{"formula": "orthorhombic Hg4 Mg1 Se1 Te4", "sg": "Imm2", "xc": "PET-OMAD-S (machine-learned potential)", "lowest zone-centre optic mode frequency (negative when imaginary) [cm⁻¹]": 11.31}
{"formula": "rhombohedral Ir1 Na1 S1 Se1", "sg": "R3m", "xc": "MACE-MPA-0 (machine-learned potential)", "lowest zone-centre optic mode frequency (negative when imaginary) [cm⁻¹]": -61.23}
{"formula": "SrNi2As2", "sg": "I4/mmm", "case": "+1.5% biaxial strain in the (100) plane", "xc": "DFT (PBEsol)", "lowest zone-centre optic mode frequency (negative when imaginary) [cm⁻¹]": -47.53}
{"formula": "orthorhombic Hf1 Mo1 Si1", "sg": "Fmmm", "xc": "PET-OMAD-S (machine-learned potential)", "lowest zone-centre optic mode frequency (negative when imaginary) [cm⁻¹]": 114.7}
{"formula": "tetragonal Al2 Ni1 Ru1", "sg": "I-4m2", "xc": "MACE-MPA-0 (machine-learned potential)", "lowest zone-centre optic mode frequency (negative when imaginary) [cm⁻¹]": 134.8}
{"formula": "ilmenite-type sodium manganese trichloride", "case": "(11-20)-plane biaxial strain: -1.5%", "xc": "hybrid DFT (HSE06)", "lowest zone-centre optic mode frequency (negative when imaginary) [cm⁻¹]": 85.93}
{"formula": "tetragonal Al5 Co4 Ta1", "sg": "P4/mmm", "xc": "DFT (PBEsol)", "lowest zone-centre optic mode frequency (negative when imaginary) [cm⁻¹]": 83.63, "phonon-limited basal-plane resistivity at 300 K [micro-ohm cm]": 10.48, "ρph(300 K) along c [micro-ohm cm]": 12.96, "electron-phonon coupling constant λ": 0.106, "300 K electron mean free path [nm]": 23.91}
{"formula": "orthorhombic Au2 Cu1 Mg3", "sg": "Cmmm", "xc": "PET-OMat-S (machine-learned potential)", "lowest zone-centre optic mode frequency (negative when imaginary) [cm⁻¹]": 40.81}
{"formula": "TiPt2S2Se4", "sg": "P3m1", "case": "-1.5% biaxial strain in the (0001) plane", "xc": "r2SCAN+D3(BJ)", "lowest zone-centre optic mode frequency (negative when imaginary) [cm⁻¹]": 24.57}
{"formula": "tetragonal Eu1 Ir2 Ti2", "sg": "I4/mmm", "case": "lattice fixed to that of CaTi2Ir2", "xc": "DFT (PBEsol)", "lowest zone-centre optic mode frequency (negative when imaginary) [cm⁻¹]": 89.56}
{"formula": "cubic C1 Si1 Ti3", "sg": "Pm-3m", "xc": "hybrid DFT (HSE06)", "lowest zone-centre optic mode frequency (negative when imaginary) [cm⁻¹]": 72.34}
{"formula": "rhombohedral As1 Ga1 O3", "sg": "R3m", "xc": "PET-MAD-S 1.6 (machine-learned potential)", "lowest zone-centre optic mode frequency (negative when imaginary) [cm⁻¹]": 210.5}